Calculated properties

unsupported (101) nanosheet comprising 8 cationic layers of orthorhombic Pca21-Hf0.5Zr0.5O2, polar axis: c, ordering: alternate Hf and Zr planes, adsorbates per 37 Å²: 1 NH2⁻ on positive face, 1 H⁺ on negative face by r2SCAN+rVV10 (remark: not checked against measurements) → effective coordination number in cation layer 1 (counted from the polarization's positive face) 5.3, effective coordination number in cation layer 2 (counted from the polarization's positive face) 6.4, effective coordination number in cation layer 3 (counted from the polarization's positive face) 6.8, effective coordination number in cation layer 4 (counted from the polarization's positive face) 6.7, effective coordination number in cation layer 5 (counted from the polarization's positive face) 6.8, effective coordination number in cation layer 6 (counted from the polarization's positive face) 6.8
a free-standing (001) film of 3 cation layers cut from polar orthorhombic (Pca21) HfO2, polar axis c, with 2 H2O taken up on each face and 1 × (H⁺ taken off on the positive face and H⁺ added on the negative face) per 26 Å² cell by r2SCAN+rVV10 (remark: not checked against measurements) → effective coordination number in cation layer 1 (counted from the polarization's positive face) 6.8, effective coordination number in cation layer 2 (counted from the polarization's positive face) 6.7, effective coordination number in cation layer 3 (counted from the polarization's positive face) 6.8
M-phase (P21/c) ZrO2 (111) film with 5 layers of metal ions and vacuum on both sides, 1 HF(ads) per side per cell, cell area 49 Å² by r2SCAN+rVV10 (remark: not checked against measurements) → effective coordination number in cation layer 1 (counted from the surface, mean of both faces) 5.8, effective coordination number in cation layer 2 (counted from the surface, mean of both faces) 6.6, effective coordination number in cation layer 3 (counted from the surface, mean of both faces) 6.7